Calculated properties

r2SCAN+rVV10 run on sulfuryl fluoride (No. 92) finished: magnetic moment per atom = 0.00 μB/atom
r2SCAN+rVV10 run on F-43m ScPdSb(110) on a P-4m2 AlGaAs2(112) [zincblende (110)] substrate finished: work of interfacial separation = 1.28 J/m^2, shortest interfacial contact distance = 2.45 Å, dipole potential step across the interface = -0.391 eV
r2SCAN+rVV10 with HSE06 band edges run on I4/mmm Ba2ZrS4(001)/Fd-3m Ge(111) heterojunction finished: VBM of the film relative to the substrate = -1.93 eV, CBM of the film relative to the substrate = -1.24 eV
r2SCAN+rVV10 run on rock salt-structured MgO(110)/Os(0001) interface (remark: this method failed a lab check: a work of adhesion's change between two substrates) finished: work of separation (WoS) = 2.36 J/m^2, work of adhesion (capped at twice the metal surface energy) = 2.36 J/m^2, Young–Dupré contact angle = 111 deg